crystal & space group & system & method & remark & result \\
\hline
Sr5Zn6 & C2/m & - & r2SCAN & - & density of states within about 0.4 eV of the Fermi level 0.782 states/eV per atom \\
Mn$_{2}$Co$_{3}$Ga & P-3m1 & Ge at the Ga position (Ge$_{\mathrm{Ga}}$), 1 in 6 & PBEsol & - & density of states within about 0.4 eV of the Fermi level 0.668 states/eV per atom; spin polarisation near the Fermi level 73.29 %; net spin moment of the cell 49.01 μB; largest spin moment on one atom 2.681 μB \\
ZrTiNbN$_{3}$ & C2/c & - & HSE06 & - & density of states within about 0.4 eV of the Fermi level 0.332 states/eV per atom \\
Ti9NbZn2 & P4/mmm & - & r2SCAN+SOC & - & density of states within about 0.4 eV of the Fermi level 1.228 states/eV per atom \\
NbPt2 & Immm & Na substituting for Nb, 1 in 9 & r2SCAN & - & density of states within about 0.4 eV of the Fermi level 0.559 states/eV per atom \\
Pd$_{3}$Ge$_{4}$ & R-3m & Co at the Pd position (Co$_{\mathrm{Pd}}$) (next to 7 Ge and 1 Pd), 1 in 12 & r2SCAN & - & density of states within about 0.4 eV of the Fermi level 0.369 states/eV per atom \\
VMo$_{2}$ & I4/mmm & neutral C interstitial defect (C$_{\mathrm{i}}$), 27-atom cell & LDA & - & density of states within about 0.4 eV of the Fermi level 0.572 states/eV per atom \\
Ni12ZnGe3 & Im-3m & - & r2SCAN & - & density of states within about 0.4 eV of the Fermi level 0.635 states/eV per atom; spin polarisation near the Fermi level -38.37 %; largest spin moment on one atom 0.232 μB \\
Pd$_{2}$P & P31m & Cu at the Pd position (Cu$_{\mathrm{Pd}}$) (11-fold site), 1 in 18 & r2SCAN & doubtful: this method may have relaxed the cell to another structure than the given one & density of states within about 0.4 eV of the Fermi level 0.470 states/eV per atom \\
Ag$_{2}$Ga$_{3}$Al$_{6}$ & R-3m & Cd at the Ga position (Cd$_{\mathrm{Ga}}$) (site 1 of 2), 1 in 12 & r2SCAN & - & density of states within about 0.4 eV of the Fermi level 0.332 states/eV per atom \\
Ca$_{3}$Pd$_{4}$Al$_{4}$ & I-42m & neutral Ca-site vacancy (V$_{\mathrm{Ca}}$), 33-atom cell & HSE06 & - & density of states within about 0.4 eV of the Fermi level 0.411 states/eV per atom \\
gamma′-TaCo$_{3}$ & - & Sn at the Co position (Sn$_{\mathrm{Co}}$), 1 in 24 & r2SCAN & - & density of states within about 0.4 eV of the Fermi level 0.749 states/eV per atom \\
1T-vanadium disulfide & - & Sb at the vanadium position (Sb$_{\mathrm{V}}$), 1 in 9 & r2SCAN+D3(BJ) & - & density of states within about 0.4 eV of the Fermi level 0.378 states/eV per atom; spin polarisation near the Fermi level 74.95 %; net spin moment of the cell 8.887 μB; largest spin moment on one atom 1.328 μB \\
CuIn$_{5}$ & I4/mcm & - & PBEsol+D3(BJ) & - & density of states within about 0.4 eV of the Fermi level 0.390 states/eV per atom \\
MnPt$_{2}$Zn$_{8}$ & Immm & - & r2SCAN & not the ground state & density of states within about 0.4 eV of the Fermi level 0.310 states/eV per atom; spin polarisation near the Fermi level -10.11 %; largest spin moment on one atom 3.784 μB \\
γ2-Mn5Al8 & R3m & Ag substituting for Mn (next to 6 Al and 6 Mn), 1 in 10 & PBEsol & doubtful & density of states within about 0.4 eV of the Fermi level 0.591 states/eV per atom; spin polarisation near the Fermi level -14.59 %; net spin moment of the cell 5.832 μB; largest spin moment on one atom 1.603 μB \\
Sr$_{3}$Cu$_{4}$Al$_{2}$ & C2/m & - & MS-B86bl & - & density of states within about 0.4 eV of the Fermi level 0.498 states/eV per atom \\
VMoC & Pca2$_{1}$ & - & PBEsol & - & density of states within about 0.4 eV of the Fermi level 0.557 states/eV per atom \\
Hf$_{4}$SnSe$_{8}$Te$_{2}$ & P3m1 & Sb at the Te position (Sb$_{\mathrm{Te}}$) (site 1 of 2), 1 in 6 & rVV10 & - & density of states within about 0.4 eV of the Fermi level 0.198 states/eV per atom \\
Ge2BiGaTe5 & R3m & neutral Ge vacancy (site 2 of 2), 36-atom cell & r2SCAN+rVV10 & - & density of states within about 0.4 eV of the Fermi level 0.324 states/eV per atom \\
Ta$_{3}$MoS$_{7}$Se & R3m & neutral Se-on-Ta antisite (Se$_{\mathrm{Ta}}$) (site 3 of 3), 36-atom cell & LDA & - & density of states within about 0.4 eV of the Fermi level 0.384 states/eV per atom \\
A15 V$_{3}$Pd & - & - & LDA & - & density of states within about 0.4 eV of the Fermi level 1.378 states/eV per atom \\
Cu2Al5 & R-3m & neutral Cu vacancy, 49-atom cell & HSE06 & - & density of states within about 0.4 eV of the Fermi level 0.285 states/eV per atom \\
MgCuSnS$_{4}$ & Imma & neutral S-on-Cu antisite (S$_{\mathrm{Cu}}$), 28-atom cell & r2SCAN-L & doubtful: the cell, or its vacuum, may be too small for this result & density of states within about 0.4 eV of the Fermi level 0.442 states/eV per atom \\
V$_{6}$Ge$_{2}$P & P31m & neutral Ge-on-vanadium antisite (Ge$_{\mathrm{V}}$) (13-fold site), 27-atom cell & r2SCAN+D3(BJ) & - & density of states within about 0.4 eV of the Fermi level 0.775 states/eV per atom \\
ordered Sn$_{0.0625}$Si$_{0.9375}$ & P3m1 & neutral interstitial Si (Si$_{\mathrm{i}}$), 64-atom cell & r2SCAN & doubtful: a label or description may not fit the structure that was computed & density of states within about 0.4 eV of the Fermi level 0.084 states/eV per atom \\
Ga$_{5}$NAs$_{4}$ & Imm2 & neutral As-site vacancy (V$_{\mathrm{As}}$) (site 1 of 2), 30-atom cell & PBEsol & - & density of states within about 0.4 eV of the Fermi level 0.211 states/eV per atom \\
Pd$_{3}$Ni$_{7}$ & P-6m2 & Fe at the Ni position (Fe$_{\mathrm{Ni}}$) (site 2 of 4), 4.76% Fe & r2SCAN & - & density of states within about 0.4 eV of the Fermi level 1.218 states/eV per atom; spin polarisation near the Fermi level -63.92 %; net spin moment of the cell 21.39 μB; largest spin moment on one atom 3.242 μB \\
Fe$_{2}$PdAl$_{2}$B$_{2}$ & Cmmm & - & PBEsol & - & density of states within about 0.4 eV of the Fermi level 0.459 states/eV per atom; spin polarisation near the Fermi level -2.84 %; largest spin moment on one atom 0.993 μB \\
Ta3TiV2C6 & P3m1 & neutral Ti-on-Ta antisite (site 1 of 3), 48-atom cell & r2SCAN & - & density of states within about 0.4 eV of the Fermi level 0.381 states/eV per atom \\
C11b Ti$_{2}$Pd & - & Cd at the Pd position (Cd$_{\mathrm{Pd}}$), 1 in 9 & PBEsol & - & density of states within about 0.4 eV of the Fermi level 0.792 states/eV per atom \\
Zr$_{3}$RhCu$_{2}$Al$_{3}$ & P31m & neutral Al-site vacancy (V$_{\mathrm{Al}}$), 27-atom cell & HSE06 & - & density of states within about 0.4 eV of the Fermi level 0.536 states/eV per atom \\